Computed values

[r2SCAN+rVV10] a (001) superlattice of perovskite SrTiO3 and LaAlO3, 3 and 1 cation planes in turn, stress-free, space group P4bm, pseudocubic axes a ≤ b (remark: this method missed its lab check; omits the quantum motion that keeps real SrTiO3 non-polar): a-axis soft-mode frequency = 113 cm^-1, polar soft-mode frequency ω_SM along b = 113 cm^-1, soft-mode frequency along the c axis = 140 cm^-1, relative weight of the soft mode in the phonon part of the permittivity (E ∥ a) = 0.13, relative contribution of the soft mode to the lattice dielectric constant along b = 0.13, fraction of the c-axis ionic permittivity due to the soft mode = 0.14
[DFT (PBEsol)] CaTiO3-based perovskite alloy with 2 La on the Ca sublattice and 2 Al on the Ti sublattice per 8 formula units, single SQS, zero stress, space group P1, pseudocubic axes with a ≤ b ≤ c (remark: the same calculation in r2SCAN+rVV10 missed its lab check; the perovskite cell's tilts and polarity may come from its cation order; the cell is polar, so this may be a frozen ferroelectric's response): a-axis soft-mode frequency = 86 cm^-1, polar soft-mode frequency ω_SM along b = 89 cm^-1, soft-mode frequency along the c axis = 68 cm^-1, relative weight of the soft mode in the phonon part of the permittivity (E ∥ a) = 0.15, relative contribution of the soft mode to the lattice dielectric constant along b = 0.21, fraction of the c-axis ionic permittivity due to the soft mode = 0.11